DFT results

## ordered InP0.4As0.6 (space group R3m, no. 160), (11-20)-oriented surface, 8.6 Å thin film
DFT-PBE results
surface energy: 0.47 J/m2

## zinc-blende FeN (space group F-43m), (110) surface, 5.9 Å film
DFT-PBEsol results
remark: doubtful
surface energy: 1.62 J/m2